Zr4Fe2N (Fd-3m)
functional: DFT-r2SCAN
N(E_F): 0.72 per eV per atom

Co12Mn5Y2 (R-3m)
functional: DFT-r2SCAN
N(E_F): 0.42 per eV per atom

Ir2NbTi5 (P-4m2)
functional: DFT-r2SCAN
N(E_F): 0.92 per eV per atom

Ag9Ca11Pd4 (Cmmm)
functional: DFT-r2SCAN
N(E_F): 0.39 per eV per atom

Bi2CoO8Pt (Cmmm)
functional: r2SCAN+U
N(E_F): 0.037 per eV per atom

Y3Rh2Ge2 (Pbcm)
functional: DFT-r2SCAN
N(E_F): 0.58 per eV per atom

Al45V7 (C2/m)
functional: DFT-r2SCAN
N(E_F): 0.38 per eV per atom

Sc5ZrIr4 (P4/mmm)
functional: DFT-r2SCAN
N(E_F): 0.54 per eV per atom